Simulation summary

Compound & Symmetry & System & Functional & Remark & Result & measured \\
\hline
Cu$_{2}$Ru$_{3}$W & No. 123 & on the lattice of WPt3Cu2 & r²SCAN & - & density of states within about 0.2 eV of the Fermi energy 1.415 states/eV per atom; intraband plasma frequency ω$_{p}$ (isotropic average) 5.769 eV; basal-plane Drude plasma energy ħω_p 6.535 eV; Drude ħω_p (c-axis component) 3.798 eV; ⟨ρλ⟩ (orientational average) 5.711 10⁻¹⁶ Ω m²; basal-plane ρλ 4.522 10⁻¹⁶ Ω m² & - \\
ZnCsSbCl$_{6}$ & No. 149 & - & PET-OMat-S (machine-learned potential) & - & softest optical mode frequency at q = 0 (negative if unstable) 24.77 cm⁻¹ & - \\
InRh$_{2}$Ti & No. 123 & - & GGA-PBEsol & - & softest optical mode frequency at q = 0 (negative if unstable) 122.5 cm⁻¹ & - \\
w-AlN & - & - & HSE06+BSE & - & 589 nm refractive index with excitonic contributions included 2.095 & refractive index = 2.15 (wurtzite, 300 K, infrared) \\
Ni2PdS4 & Cmmm & at 3 GPa & HSE & - & average volume per atom 15.0 Å^3/atom & - \\
SnFeF$_{6}$ & No. 148 & - & GGA-PBEsol & - & softest optical mode frequency at q = 0 (negative if unstable) 89.44 cm⁻¹ & - \\
Ni$_{2}$HfSi$_{2}$ & No. 139 & on the lattice of TiNi2Si2 & HISS & - & computed band gap 0.00 eV & - \\
defect stannite Ga$_{2}$ZnSe$_{4}$ & - & - & SCAN+rVV10 & doubtful: it includes the strain energy of another functional's geometry & formation energy from the elements -0.68 eV per atom & - \\
RbNaMg2P2 & P4mm & - & r²SCAN & - & electron band mass 0.24 mₑ & - \\
Sn$_{2}$CuIrMg$_{4}$ & No. 187 & - & optB88-vdW & - & density of states within about 0.2 eV of the Fermi energy 0.272 states/eV per atom & - \\
TlAgSSe & No. 24 & - & r²SCAN & - & formation energy from the elements -0.25 eV per atom & - \\
TlCdRbCl$_{6}$ & No. 149 & on the lattice of CsCdTlCl6 & GGA-PBEsol & - & softest optical mode frequency at q = 0 (negative if unstable) 41.13 cm⁻¹ & - \\
Al$_{6}$RhTi & No. 123 & - & optB88-vdW & - & computed band gap 0.00 eV & - \\
Ni$_{2}$Lu$_{2}$Te & No. 187 & - & r²SCAN & - & density of states within about 0.2 eV of the Fermi energy 0.998 states/eV per atom; G$_{H}$ 31.04 GPa; Young's modulus (Voigt–Reuss–Hill average) 83.32 GPa; elastic constant C$_{11}$ 125.6 GPa; elastic constant C$_{12}$ 71.78 GPa; elastic constant C$_{13}$ 66.19 GPa & - \\
GeSe2 & P42/mnm & - & vdW-DF-C09 & - & average volume per atom 24.3 Å^3/atom & - \\
PbSrBa$_{2}$Te$_{3}$S & No. 6 & - & HSE & doubtful: it includes the strain energy of another functional's geometry & mixing energy relative to Ba$_{2}$SrPbTe$_{4}$ and Ba$_{2}$SrPbS$_{4}$ in the P2/m structure 21.30 meV atom⁻¹ & - \\